Simulation summary

gaseous CuF2, name: copper difluoride
functional: ωB97M-V//ωB97X-D3(BJ)
Cu 3d contribution to the orbital occupied by the extra electron at the optimized anion geometry: 67 %
Cu 4s contribution to the orbital occupied by the extra electron at the optimized anion geometry: 24 %
F 2p contribution to the orbital occupied by the extra electron at the optimized anion geometry: 7 %
rms radius of the anion orbital holding the extra electron after geometry relaxation: 1.1 Å